Computed values

Crystal & Symmetry & System & Functional & Remark & Result \\
\hline
tetragonal FeScBC & No. 129 & - & MS2 & - & magnetic moment per atom 0.44 μB/atom \\
tetragonal GaNa$_{3}$I$_{4}$ & No. 139 & - & HSE06 & - & calculated energy gap 2.76 eV \\
monoclinic Cu$_{5}$AgNi$_{2}$ & No. 12 & (010)-plane biaxial strain: +1% & r²SCAN & - & magnetic moment per atom 0.10 μB/atom \\
orthorhombic BiFe$_{2}$SbO$_{8}$ & No. 71 & - & HSE06 & - & magnetic moment per atom 0.00 μB/atom \\
hexagonal CdZr$_{4}$C$_{3}$ & No. 194 & - & PET-OMAD-S (machine-learned potential) & without LO-TO splitting & top zone-centre optical mode 606 cm-1 \\
Y8Pd & P-62m & -1.6% biaxial strain in the (0001) plane & LDA & - & average DOS within approximately ±0.2 eV of the Fermi level 1.282 states/eV per atom \\
monoclinic V$_{3}$CoP$_{4}$ & No. 6 & - & HISS & - & calculated energy gap 0.00 eV \\
orthorhombic Al$_{2}$In$_{5}$P$_{5}$As$_{2}$ & No. 44 & - & PBEsol & - & ΔE$_{f}$ -0.28 eV per atom \\
orthorhombic CuCaO$_{2}$ & No. 59 & - & r²SCAN & - & magnetic moment per atom 0.25 μB/atom \\
tetragonal Ac$_{2}$ZnO$_{4}$ & No. 139 & (001)-plane biaxial strain: -1% & HSE06 & - & volume per atom 14.6 Å³/atom \\
monoclinic AlScLa$_{2}$O$_{6}$ & No. 12 & - & HSE06 & - & calculated E$_{g}$^dir 5.570 eV; hole eff. mass (directional harmonic avg.) 1.399 m_0 \\
trigonal ordered Mg$_{0.5}$Hg$_{0.25}$Zn$_{0.25}$S & No. 156 & - & MACE-MPA-0 (machine-learned potential) & - & G$_{H}$ 20.10 GPa; isotropic Young's modulus in the Voigt–Reuss–Hill (VRH) scheme 53.86 GPa; elastic stiffness constant C$_{11}$ 83.95 GPa; elastic stiffness constant C$_{12}$ 45.15 GPa; elastic stiffness constant C$_{13}$ 37.98 GPa; elastic stiffness constant C$_{33}$ 94.43 GPa \\